Computed values

| crystal | case | method | remark | mean Ti polar displacement ⟨ua⟩ [Å] | average b-axis polar displacement of titanium atoms [Å] | average polar displacement of Ti along c [Å] |
|---|---|---|---|---|---|---|
| K/Ta co-doped perovskite CaTiO₃ (1 K_Ca + 1 Ta_Ti per 8 f.u.) | single quasirandom supercell with P1 symmetry at zero stress, pseudocubic axes a, b, c from shortest to longest | r2SCAN+rVV10 | not checked against measurements; the perovskite cell's tilts and polarity may come from its cation order; includes local shifts around the defects | 0.016 | 0.032 | 0.067 |
| BaTiO₃-based perovskite alloy with 1 Sc on the Ti sublattice and 1 F on the O sublattice per 8 formula units | zero-stress geometry with Cm symmetry, lowest-energy atomic arrangement found, axes chosen so that apc ≤ bpc ≤ cpc | PBEsol | not checked against measurements; includes local shifts around the defects | 0.081 | 0.081 | 0.148 |
| TiO₂ in the rutile structure with 4 V in place of Ti and 1 vacant Ti site for every 16 formula units | lowest-energy configuration found, relaxed to zero stress, space group C2, parent rutile axes with a ≤ b | PBEsol | not checked against measurements; functionals disagree on how polar it is; undoped rutile TiO2 comes out much too soft; includes local shifts around the defects | 0.017 | 0.017 | 0.000 |
| (K, Ta) co-doped Ruddlesden-Popper Sr₅Ti₄O₁₃ (1 K on Sr sites and 1 Ta on Ti sites per 2 formula units) | lowest-energy arrangement found, stress-free, space group C2, axes of the ideal Ruddlesden-Popper cell with a ≤ b | LDA | not checked against measurements; includes local shifts around the defects | 0.000 | 0.000 | 0.035 |
| anatase cell of 12 TiO₂ units with 4 of its Ti sites occupied by V and 1 left vacant | relaxed to zero stress, lowest-energy configuration sampled, SG P1, axes as in ideal anatase, a ≤ b | PBEsol | not checked against measurements; includes local shifts around the defects | 0.009 | 0.007 | 0.012 |
| perovskite CaTiO₃:Ce (1 Ce_Ti per 8 f.u.) | σ = 0, SG P1, apc ≤ bpc ≤ cpc | LDA | not checked against measurements; includes local shifts around the defects | 0.014 | 0.066 | 0.007 |
| anatase polymorph of TiO₂ with 1 La and 1 V incorporated substitutionally at Ti sites for every 16 formula units | relaxed to zero stress, lowest-energy configuration sampled, SG P1, axes as in ideal anatase, a ≤ b | LDA | not checked against measurements; includes local shifts around the defects | 0.002 | 0.004 | 0.054 |
| (111)-oriented BaTiO₃/CaTiO₃ perovskite superlattice | 3/1 cation-plane stacking, zero stress, P1 symmetry, pseudocubic a ≤ b ≤ c | LDA | not checked against measurements | 0.014 | 0.036 | 0.154 |
| perovskite BaTiO3 with 2 Ca for Ba and 2 Zr for Ti in 8 formula units | one quasi-random cell, stress-free, space group Cm, pseudocubic axes a ≤ b ≤ c | LDA | not checked against measurements; includes local shifts around the defects | 0.020 | 0.020 | 0.207 |
| perovskite BaTiO3 with 1 K for Ba and 1 Nb for Ti in 8 formula units | one quasi-random cell, stress-free, space group Cm, pseudocubic axes a ≤ b ≤ c | r2SCAN+rVV10 | not checked against measurements; includes local shifts around the defects | 0.106 | 0.106 | 0.108 |
| Y-doped, O-deficient anatase TiO₂ (2 Y_Ti + 1 V_O in 24 f.u.) | most favorable arrangement found, cell and ions relaxed, space group Pm, axes referred to ideal anatase, a ≤ b | PBEsol | not checked against measurements; includes local shifts around the defects | 0.000 | 0.012 | 0.002 |